At the hybrid DFT (HSE06) level, an O atom (bonded to 3 In at 2.08 to 2.19 Å; 3.0 Å from the defect's centre; 3.1 Å into the amorphous In2O3 from the interface) at an In vacancy with added 3 H (charge +2; 3.5 Å into the amorphous In2O3 from the interface) in a stack of amorphous HfO2 on amorphous In2O3 (remark: one small model of the interface; includes a wider rearrangement of the stack) shows an IAO partial charge on O in the ground state of -0.83 e.